Simulation summary

compound & system & functional & remark & transition-state energy relative to the gas-phase reactant [eV] \\
\hline
reaction Ru(CH2CHCHCH2)(PhEt)* → Ru(CH2CHCCH2)(PhEt)* + H* on Ru(10-15) precovered with 11.8 H per nm² & 1.69 nm² cell, PhEt: ethylbenzene & rev-vdW-DF2 & this method missed its lab check on clean surfaces' barriers & -2.27 \\
the reaction Al(CH3CH(CH2)CH3)3* → Al(CH3CH(CH2)CH3)2* + CH3CH(CH2)CH3* on Al/Ni-terminated NiAl(110) precovered with 1.8 PF3 per nm² & 1.64 nm² cell & r2SCAN+rVV10//rev-vdW-DF2 & the same calculation in rev-vdW-DF2 missed its lab check on clean surfaces' barriers; the saddle has no imaginary mode on a rigid slab & -1.45 \\